DFT results

* Hf3Ni7 (P-1), r2SCAN structure, axes a < b < c: HSE06 + Boltzmann transport with a constant mean free path (remark: not checked against measurements) transverse orbital magnetoresistance Δρ/ρ at Bλ = 100 T nm (averaged over three axes) 3.2 %, transverse orbital magnetoresistance Δρ/ρ at Bλ = 1000 T nm (averaged over three axes) 73 %, orbital Δρ/ρ (B ∥ I, three-axis average, Bℓ = 100 T nm) 1.8 %, orbital Δρ/ρ (B ∥ I, three-axis average, Bℓ = 1000 T nm) 35 %
* loss of the (CH3)3CN ligand from Mo((CH3)3CN)* to give Mo* + (CH3)3CN* on the Si termination of Mo3Si(110): RPBE//rev-vdW-DF2 (remark: this method puts whole depositions too far uphill) energy of reaction with all species adsorbed separately 0.43 eV